Simulation summary

| compound | case | method | remark | result |
|---|---|---|---|---|
| reaction Ru(CH2CHCHCH2)* + O* → Ru* + CH2CHCHCH2O* on Ru(0001) | - | harmonic transition-state theory on rev-vdW-DF2 | this method missed its lab check on barriers | log10 of the forward rate constant in site⁻¹ s⁻¹ at 200 °C and unit coverages -9.1; log10 of the forward rate constant in site⁻¹ s⁻¹ at 300 °C and unit coverages -5.2; log10 of the forward rate constant in site⁻¹ s⁻¹ at 400 °C and unit coverages -2.4; log10(k_rev/s⁻¹) at 300 °C, per site at unit coverages 2.8 |
| the reaction SiClCH3* → SiCH3* + Cl* on Ni-terminated δ-Ni2Si(100) (axes b < a < c) | - | harmonic transition-state theory on optB88-vdW//rev-vdW-DF2 | the same calculation in rev-vdW-DF2 missed its lab check on barriers | log10 of the forward rate constant in s⁻¹ at 200 °C 12.2; log10 of the forward rate constant in s⁻¹ at 300 °C 12.3; log10 of the forward rate constant in s⁻¹ at 400 °C 12.3; log10(k_rev/s⁻¹) at 300 °C, per site at unit coverages 10.9 |
| dissociation of adsorbed AlH2(Me-amd) into adsorbed AlH2 and adsorbed Me-amd on Ni(111) | Me-amd: N,N'-dimethylacetamidinate | harmonic transition-state theory on optB88-vdW//rev-vdW-DF2 | the same calculation in rev-vdW-DF2 missed its lab check on barriers; a reactant or product has no intact minimum; further bonds break past the saddle | log10 of the forward rate constant in s⁻¹ at 200 °C 4.2; log10 of the forward rate constant in s⁻¹ at 300 °C 5.8; log10 of the forward rate constant in s⁻¹ at 400 °C 6.9; log10 γ at 300 °C, γ = reaction probability per gas-surface collision 0.0 |
| Al(CH3)ClF(ads) → AlClF(ads) + CH3(ads) on RuAl(100) with Al termination | - | harmonic transition-state theory on rev-vdW-DF2 | this method missed its lab check on barriers; no saddle, as the path falls straight to the products | log10 of the forward rate constant in s⁻¹ at 200 °C 1.4; log10 of the forward rate constant in s⁻¹ at 300 °C 3.4; log10 of the forward rate constant in s⁻¹ at 400 °C 4.8; log10(k_rev/s⁻¹) at 300 °C, per site at unit coverages 8.5; log10 γ at 300 °C, γ = reaction probability per gas-surface collision 0.0 |
| the reaction MoCp2Cl2* → Mo(cyclo[CCHCHCHCH])CpCl2* + H* on Mo(110) | - | harmonic transition-state theory on optB88-vdW//rev-vdW-DF2 | the same calculation in rev-vdW-DF2 missed its lab check on barriers; it probably has a faster way to split; no saddle, as the path falls straight to the products; further bonds break past the saddle | log10 of the forward rate constant in s⁻¹ at 200 °C 13.0; log10 of the forward rate constant in s⁻¹ at 300 °C 13.0; log10 of the forward rate constant in s⁻¹ at 400 °C 13.0; log10(k_rev/s⁻¹) at 300 °C, per site at unit coverages -19.9; log10 γ at 300 °C, γ = reaction probability per gas-surface collision 0.0 |
| the reaction CH3CHCH2* → CH2CHCH2* + H* on Al/Rh-terminated RhAl(110) | - | harmonic transition-state theory on optB88-vdW//rev-vdW-DF2 | the same calculation in rev-vdW-DF2 missed its lab check on barriers | log10 of the forward rate constant in s⁻¹ at 200 °C 5.7; log10 of the forward rate constant in s⁻¹ at 300 °C 6.9; log10 of the forward rate constant in s⁻¹ at 400 °C 7.8; log10(k_rev/s⁻¹) at 300 °C, per site at unit coverages 5.9; log10 γ at 300 °C, γ = reaction probability per gas-surface collision -2.1 |
| elementary step BH2N(C(CH3)(NCH3))(CH3)* → BH2* + Me-amd* on the (111) surface of copper | Me-amd: N,N'-dimethylacetamidinate | harmonic transition-state theory on RPBE//rev-vdW-DF2 | the reactant is unbound in this method, so this means little | log10 of the forward rate constant in s⁻¹ at 200 °C 2.3; log10 of the forward rate constant in s⁻¹ at 300 °C 4.3; log10 of the forward rate constant in s⁻¹ at 400 °C 5.7 |
| reaction Nb(CH3)3Cl2* + SiCl3* → Nb(CH3)3Cl* + SiCl4* on the Si-terminated NbSi2(10-12) surface | - | harmonic transition-state theory on RPBE//rev-vdW-DF2 | the surface itself rearranges; only an estimate, as no saddle converged | log10 of the forward rate constant in site⁻¹ s⁻¹ at 200 °C and unit coverages -0.8; log10 of the forward rate constant in site⁻¹ s⁻¹ at 300 °C and unit coverages 1.8; log10 of the forward rate constant in site⁻¹ s⁻¹ at 400 °C and unit coverages 3.5; log10(k_rev/s⁻¹) at 300 °C, per site at unit coverages -3.0 |